Computed values

rock-salt PbTe in Fm-3m | PBEsol | GH: 27.27 GPa | polycrystalline Young's modulus (Hill): 68.04 GPa | single-crystal elastic constant C11: 126.0 GPa | single-crystal elastic constant C12: 4.30 GPa | single-crystal elastic constant C44: 14.85 GPa [observed: shear modulus 22.6 GPa, Young's modulus 56 GPa (cubic, polycrystal, 293 K, isotropic average from single-crystal data), C11 107.95 GPa (single crystal, 303.2 K), C12 7.64 GPa (single crystal, 303.2 K), C44 13 GPa (altaite, 298 K)]
B2 AlRh in Pm-3m | LDA | N(E) within ~0.2 eV of EF: 0.283 states/eV per atom | avg. Fermi velocity vF: 5.544 10⁵ m/s | GH: 103.6 GPa | polycrystalline Young's modulus (Hill): 269.7 GPa | single-crystal elastic constant C11: 332.3 GPa | single-crystal elastic constant C12: 173.5 GPa